Compound; Space group; Method; Remark; top zone-centre optical mode [cm^-1]
tetragonal MgAg2GeS4; I-4; PET-OMat-S (machine-learned potential); without LO-TO splitting; 352
hexagonal LaRu; P63/mmc; PET-MAD-S 1.6 (machine-learned potential); without LO-TO splitting; 285
tetragonal WMo2Cr; P4/mmm; SevenNet-0 (machine-learned potential); without LO-TO splitting; 186
rhombohedral CuPtF6; R-3; PBEsol; without LO-TO splitting; 557
tetragonal AgCuSb; I4/mmm; MACE-MPA-0 (machine-learned potential); without LO-TO splitting; 143
rhombohedral ordered Mg0.25Hg0.5Zn0.25S; R3m; PBEsol; without LO-TO splitting; 363
orthorhombic FeCoNi; Pnma; PET-OMat-S (machine-learned potential); without LO-TO splitting; 291
tetragonal RbCl2F; P4/mmm; WC; without LO-TO splitting; 440
tetragonal Ca5Zn4Ge; P4/mmm; PBEsol; without LO-TO splitting; 187
monoclinic Co2Pt2Ni7; C2/m; PBEsol; without LO-TO splitting; 281
monoclinic CaZnTeO5; C2/c; MACE-MPA-0 (machine-learned potential); without LO-TO splitting; 739
monoclinic Hg3Se2Te; Cc; PET-OMAD-S+D3(BJ) (machine-learned potential); without LO-TO splitting; 185
VIrCoAl; F-43m; PBEsol; without LO-TO splitting; 339
trigonal Fr2ThI6; P-3m1; PBEsol; without LO-TO splitting; 149
IrCo2Ag; R-3m; PBEsol; without LO-TO splitting; 294
tetragonal MoRu4Al3; I4/mmm; MACE-MPA-0 (machine-learned potential); without LO-TO splitting; 335
hexagonal ZrCrAlC; P-6m2; PBEsol; without LO-TO splitting; 620
hexagonal Sc3RhGa3Si2; P-62m; PBEsol; without LO-TO splitting; 338
tetragonal LaOAt; P4/nmm; PET-MAD-S 1.6+D3(BJ) (machine-learned potential); without LO-TO splitting; 421
trigonal BaOsFeO6; P312; CHGNet 0.3.0 (machine-learned potential); without LO-TO splitting; 637
La3CuO6; P2/m; MACE-MPA-0+D3(BJ) (machine-learned potential); without LO-TO splitting; 595
Hf5In; P-62m; PBEsol; without LO-TO splitting; 158
tetragonal GdZnSn2; P4/nmm; PBEsol; without LO-TO splitting; 170
La5SiTe4; I4/m; PBEsol; without LO-TO splitting; 249